compound; space group; theory; remark; net moment [μB/atom]; measured
MgCrCl6; R-3, no. 148; PBEsol+SOC; -; 0.25; -
Ca5VO6; C2/m; vdW-DF-C09; not the ground state; 0.25; -
MnFePt2Ni8; C2/m, no. 12; r²SCAN; -; 1.14; -
MnAu4; C2/m, no. 12; r²SCAN; not the ground state; 0.00; MnAu4 (Ni4Mo type, I4/m): saturation moment per atom = 0.83 μB (0 K, ordered state)
Mn5Ga; Cmmm, no. 65; PBEsol; -; 0.57; -
TiAu5; Cmmm; r²SCAN; -; 0.17; -
NaFeO6I; P312, no. 149; PBEsol+SOC; -; 0.22; -
Y2MnRe3Al4C2; Fmmm; HSE06; doubtful; 0.15; -